DFT results

DFT (LDA) predicts that a substitutional Al impurity at the Ni site (AlNi) in CuMoNi2 (P4/mmm) (substituted fraction x = 1/16) has a D(E) averaged from about 0.4 eV below to about 0.4 eV above EF of 0.734 states/eV per atom.